DFT results

Al on Hf's site next to interstitial H in monoclinic HfO2 (P21/c) was studied in HSE06 hybrid DFT (remark: shallow levels aren't counted), where its q_max (most positive stable charge) equals 1 e and its most negative thermodynamically stable charge state equals -2 e.
In on Cd's site in HgCd2Te3 (Cmc21) was studied in HSE06 hybrid DFT, where its donor level (+/0) above E_v equals 1.06 eV and its donor level (+/0) below E_c equals 0.00 eV.
The (101) surface of ZrMoGe (Pnma) (ending in ZrGe over Zr) was studied in r2SCAN meta-GGA, where its surface energy γ equals 2.13 J/m2.
Within r2SCAN meta-GGA, a tetragonal FeCuS2(101) slab (I-42d) (top layer a half-occupied layer of S, then Fe, S and Cu) is found to have an energy of occupied surface states above the valence band maximum of 0.12 eV and a direction-averaged surface stress (tensile positive) of -0.2 N/m.
a monoclinic C14H8AgN5(110) slab (C2/c) (top layer Ag, then N, H and N) was studied in r2SCAN+rVV10, where its shift of the outer Ag atoms toward the vacuum, relative to the slab midplane equals -0.65 Å.
Within HSE06 hybrid DFT, magnesium-site aluminum (AlMg) in trigonal Mg2BaP2 (P-3m1) is found to have a donor level (+/0) above E_v of 1.76 eV and a donor level (+/0) below E_c of 0.03 eV.
The (100) surface of Ca6ZrSe8 (Fm-3m) (ending in Se over Ca4Se2, from the bulk band edges) was studied in HSE06 hybrid DFT, where its ionization potential (IP) equals 5.36 eV.
Within r2SCAN with HSE06 band edges, an oxygen self-interstitial (O_i) in rhombohedral CaSiB2O6 (R-3) is found to have a ZPL position for hole capture by a center of charge -2 of 3.97 eV, a d_FC (hole capture, initial charge state -2) of 1.79 eV, a vertical emission energy for radiative hole capture by the -2 state of 2.18 eV and a spectral width of the emission at T = 300 K (h⁺ capture, initial q = -2) of 0.84 eV.